DFT results

Q: What does r2SCAN meta-GGA give for dilute-limit Mg incorporation in monoclinic Hf5MoN6 (C2/m)?
A: The solution energy of Mg relative to its pure element is -2.37 eV, the enthalpy of solution of Mg at saturation is -0.88 eV and the ΔV_rel(Mg) is -2.6 Å³.

Q: What does r2SCAN meta-GGA give for dilute-limit Mg incorporation in tetragonal Co5Si2B (I4/mcm)?
A: The solution energy of Mg relative to its pure element is 0.87 eV, the enthalpy of solution of Mg at saturation is 1.18 eV and the ΔV_rel(Mg) is 4.5 Å³.

Task: estimate the r2SCAN meta-GGA result for dilute-limit Mg incorporation in tetragonal MnFeCo2 (P4/mmm).
Answer: solution energy of Mg relative to its pure element 0.97 eV, enthalpy of solution of Mg at saturation 0.97 eV and ΔV_rel(Mg) 1.9 Å³

Q: What does r2SCAN meta-GGA give for dilute-limit Mg incorporation in monoclinic FeCo3B4 (Pm)?
A: The solution energy of Mg relative to its pure element is 0.74 eV, the enthalpy of solution of Mg at saturation is 1.10 eV and the ΔV_rel(Mg) is 3.7 Å³.

Q: What does r2SCAN meta-GGA give for a dilute Mg solute in V8C7 (P4332)?
A: The solution energy of Mg relative to its pure element is 1.19 eV, the enthalpy of solution of Mg at saturation is 1.19 eV and the ΔV_rel(Mg) is 2.4 Å³.

Q: What does r2SCAN meta-GGA give for dilute-limit Mg incorporation in monoclinic Ti8C2N3 (C2/m)?
A: The solution energy of Mg relative to its pure element is 0.89 eV, the enthalpy of solution of Mg at saturation is 0.89 eV and the ΔV_rel(Mg) is 2.0 Å³.

Task: estimate the r2SCAN meta-GGA result for dilute-limit Mg incorporation in hexagonal Ti4AgC3 (P6_3/mmc).
Answer: solution energy of Mg relative to its pure element -0.11 eV, enthalpy of solution of Mg at saturation 0.42 eV and ΔV_rel(Mg) 3.2 Å³

Task: estimate the r2SCAN meta-GGA result for a dilute Mg solute in Ta2Nb3C4 (C2/m).
Answer: solution energy of Mg relative to its pure element 0.95 eV, enthalpy of solution of Mg at saturation 0.95 eV and ΔV_rel(Mg) 1.7 Å³